Computed values

tetragonal europium cobalt silicide EuCo2Si2 (I4/mmm, tetragonal) by DFT (r2SCAN) → elastic stiffness C11 246 GPa, elastic stiffness C12 76.2 GPa, elastic stiffness C13 69.5 GPa, elastic stiffness C33 135 GPa, elastic stiffness C44 107 GPa, elastic stiffness C66 113 GPa
orthorhombic tantalum rhodium boride TaRhB (Cmcm, orthorhombic) by DFT (r2SCAN) → zz component of the Ta electric-field-gradient tensor in its principal axis system 4.06 ×10²¹ V/m², Ta quadrupolar asymmetry parameter η_Q 0.60, modulus of the tantalum nuclear quadrupole coupling e²Qq/h 311 MHz, highest Ta NQR frequency 64.1 MHz, zz component of the Rh electric-field-gradient tensor in its principal axis system -8.74 ×10²¹ V/m², Rh quadrupolar asymmetry parameter η_Q 0.30
C26H20Mn2N4O12P2 (P-1) by r²SCAN+rVV10 → distance to the convex hull 177 meV atom⁻¹, cohesive energy 5.33 eV per atom, mass per unit volume 1.86 g/cm³
monoclinic lithium ruthenium oxide Li3Ru2O6 (C2/m, monoclinic) by DFT (r2SCAN) → a-axis hole mass m_h,a 3.6 m₀, hole effective mass along the b axis 3.9 m₀
triclinic C2H18MgN2O12S2 (P-1, triclinic) by r²SCAN+rVV10 → effective electron mass at 15° to the [101] direction 0.65 m₀, effective mass of electrons (3° from the normal to the a–c plane) 0.85 m₀, effective electron mass at 12° to the [10−1] direction 1.3 m₀
tetragonal Ni5AsSe2 (I4/mmm, tetragonal) by r²SCAN+rVV10 → average net Bader charge per Ni atom 0.16 e, average net Bader charge per As atom -0.17 e, average net Bader charge per Se atom -0.33 e
tetragonal lanthanum nickel platinum phosphide La2Ni3PtP4 (P-4m2, tetragonal) by DFT (r2SCAN) → product of resistivity and electron mean free path along the least favourable axis 35.7 ×10⁻¹⁶ Ω m²
monoclinic Na3SiH7 (C2/m, monoclinic) by hybrid DFT (HSE06) → calculated bandgap energy 3.49 eV
orthorhombic cesium manganese scandium selenide CsMnScSe3 (Cmcm, orthorhombic) by r²SCAN+rVV10 → average net Bader charge per Cs atom 0.80 e, average net Bader charge per Mn atom 1.02 e, average net Bader charge per Sc atom 1.80 e, average net Bader charge per Se atom -1.21 e
orthorhombic intermetallic Sc6Co5Ru (Immm, orthorhombic) by DFT (r2SCAN) → calculated bandgap energy 0.00 eV
IrPt3Sn4 (P2/m) by DFT (r2SCAN) → Ir 5d partial density of states at the Fermi level per eV per Ir atom 0.41, Pt 5d partial density of states at the Fermi level per eV per Pt atom 0.24, Sn 5s partial density of states at the Fermi level per eV per Sn atom 0.063, Sn 5p partial density of states at the Fermi level per eV per Sn atom 0.38
tetragonal intermetallic La3YMg4 (P4/mmm, tetragonal) by DFT (r2SCAN) → nearest-neighbour Y–Mg distance 3.30 Å, nearest-neighbour La–Mg distance 3.43 Å